[RPBE] chlorine impurity at the CSL Σ3 (111)[11̄0] symmetric tilt boundary in face-centred cubic rhodium, solute coverage of one atom per 0.75 nm² (remark: the same calculation in r2SCAN missed its lab check): energy change on moving the solute from a substitutional site in bulk Rh to the most stable segregation site = -0.10 eV